When PrAlO3 [R-3c] is calculated with r2SCAN meta-GGA, the density ρ is 6.69 g/cm^3 and the energy relative to the most stable decomposition products is -98 meV atom⁻¹.

We ran r2SCAN meta-GGA on BaSnN2 [P4/nmm, no. 129] and found that its heat of formation is -0.36 eV/atom.

When CO2 [P42/mnm] is calculated with HSE06 hybrid DFT, the theoretical smallest direct band-gap energy E_g,dir is 8.96 eV.

When a neutral tellurium vacancy defect in BaLa2Te4 [I-42d, no. 122] is calculated with r²SCAN+rVV10, the net moment change per monovacancy (ΔM_vac) is 0.00 μB.

When perovskite LaRhO3 is calculated with DFT (PBEsol), the net magnetic moment μ is 0.00 μ_B/atom.

When CsCa8Ga9Ta2Si6TeO42 [P1, no. 1] is calculated with r²SCANh, the volume per atom is 12.6 Å³/atom.

We ran r2SCAN meta-GGA on LiAg3O4 [P2/m, no. 10] and found that its net magnetic moment μ is 0.00 μ_B/atom.

We ran r2SCAN meta-GGA on Li3Zn2Be2Al3S10 [P21] and found that its energy separation to the next conduction band at the CBM is 0.43 eV, its smallest separation ΔE_min to the next band for near-edge hole states is 0.00 eV, its lowest hole effective mass in any crystal direction is 0.99 m₀, its largest principal effective mass of holes is 2.65 m₀, its depth of the highest opposite-spin valence state below the valence band maximum is 0.00 eV and its splitting between the top two valence bands at the VBM is 0.08 eV.

We ran r2SCAN meta-GGA on NiRhCu2ZnAl3 [R3m, no. 160] and found that its net magnetic moment μ is 0.00 μ_B/atom.

We ran r²SCAN+rVV10 on Ac2SbTe [P4/mmm] and found that its G-modulus is 29 GPa and its Young's modulus of elasticity is 75 GPa.

We ran r2SCAN meta-GGA on the (0 1 1) surface plane of β-Li5AlO4 and found that its surface energy γ is 0.91 J/m2.

When ordered Sn0.5Ge0.5F2 [P21, no. 4] is calculated with r²SCAN+rVV10, the net magnetic moment μ is 0.00 μ_B/atom.